Simulation summary

When Sr3Hg3Sb4 (I-43d) is calculated with HSE06, the theoretical smallest direct gap is 0.73 eV.